{"formula": "third intermediate in the aqueous cleavage of the Si-Si bond of Si(SiH3)F2-SiH3 (a cluster model of silicon) by HF2⁻", "case": "3 further explicit waters, etchant at 1 mol/L, associative path; at this point: with the bond broken and a new group on the center", "xc": "ωB97M-V/SMD//B3LYP-D4", "intrinsic atomic orbital charge on the central Si [e]": 1.68, "intrinsic atomic orbital charge on the leaving Si [e]": -0.27}